Formula  Space group  Functional  Volume [Å³/atom]
Cd$_{2}$Mg$_{2}$SSe$_{3}$  No. 156  WC  26.2
Cu$_{6}$InRh$_{3}$Sn$_{2}$  No. 12  PBEsol  14.0